| Compound | Space group | System | Theory | Remark | Result |
|---|---|---|---|---|---|
| hexagonal La2O3 | P-3m1 | F on O's site next to Hf on La's site, charge -1, spin 1/2, on the O site with 6 La at a mean 2.73 Å, about C1 symmetry, nucleus: La with 7 O at 2.39 to 2.99 Å, 3.75 Å from the atom with the most spin | HSE | the cell is far too small for this state; the isotropic part lacks core polarization | isotropic hyperfine constant a$_{iso}$ of ¹³⁹La 22.2 MHz; anisotropic HF constant b of ¹³⁹La (defined by A∥ = a + 2b) 9.15 MHz |
| aqueous oxidation of the Si-H bond of SiH2(CH3)-H (a cluster model of hydrogen-rich SiC or SiCO) by HO2⁻ | - | 3 further explicit waters, etchant at 1 mol/L, multistep oxidation | ωB97M-V/C-PCM//B3LYP-D4 | this method missed its lab check; the change with temperature is unreliable | common logarithm of the transition-state theory (TST) rate per bond per second in 1 molar etchant at 80 °C -0.4 |
| beta-Ga$_{2}$O$_{3}$ | C2/m | $\mathrm{Pd_{Ga}}$ defect, charge -1, spin 1, on the Ga site with 6 O at a mean 2.00 Å, about Cs symmetry, nucleus: O with 2 Ga at 1.79 Å and 1 Pd at 2.12 Å, 2.12 Å from the atom with the most spin | HSE | - | isotropic ¹⁷O hyperfine constant A$_{iso}$ -47.5 MHz; anisotropic ¹⁷O hyperfine coupling constant b (A∥ = a + 2b) -5.97 MHz; quadrupolar coupling constant χ of oxygen-17 6.65 MHz; asymmetry parameter of the electric-field-gradient (EFG) tensor 0.23; net spin within the atom's Voronoi cell 0.071 electrons; s-orbital spin population in the atom's PAW sphere 0.011 electrons |
| Ni$_{2}$Si | Pnma | P interstitial migration, at rest P takes a site of Si and pushes that atom out, at the highest saddle for diffusion along [010], P next to 5 Ni and 2 Si, host Ni displaced off the lattice sites | r²SCAN | - | lower vibrational energy ħω of P perpendicular to the migration path (host atoms fixed) 43 meV; energy ħω of the higher of the two P modes transverse to the diffusion path (frozen lattice) 64 meV |
| aqueous conversion of [TeO2(H3SiO4)(OH)3]²⁻ (octahedral, singlet, ligand bound by 1 O, protonated at O ×3) to [TeO(H2SiO4)(OH)4]²⁻ (octahedral, singlet, ligand bound by 1 O, protonated at O ×2) | - | balanced by liquid water; ligand, in any protonation state: silicate | LC-ωPBE-D3(BJ)/SMD//B3LYP-D4 with no outer waters | not checked against measurements | standard Gibbs free energy change at 25 °C 4.4 kJ mol⁻¹ |
| zinc-blende AlAs | F-43m | interstitial S, in the lowest form on its migration path | GGA-PBEsol | not checked against measurements | defect relaxation volume for q = 0 18.7 Å³ |
| alpha-Al$_{2}$O$_{3}$ | R$\bar{3}$c | ($\mathrm{C_{Al}}$ + $\mathrm{Zn_{Al}}$) complex, charge +3, spin 3/2, about C3 symmetry, nucleus: Al with 6 O at 1.81 to 2.03 Å, 1.93 Å from the atom with the most spin, mean of 3 alike | DD-PBE0 on HSE06 geometries | a state with opposed spins is lower; the ground state is unsure | aluminum-27 nuclear quadrupole coupling eQV_zz/h 4.83 MHz; net spin within the atom's Voronoi cell -0.008 electrons |
| β-Si$_{3}$N$_{4}$(0001) with NH$_{2}$ and NH coverages of 6.0 and 6.0 nm⁻² | - | band of the antisymmetric deformation of CH3 bonded to C (4 modes per cell) at the reacting site after the step Ru(dmbd)(CO)3 → Ru(dmbd)(CO)2* + CO (dmbd = 2,3-dimethylbutadiene), 1.5 nm² cell | rev-vdW-DF2 | such values missed their lab check in r2SCAN+rVV10; the product may have lower forms | intensity-weighted harmonic frequency ΣI_iω_i/ΣI_i 1428 1/cm |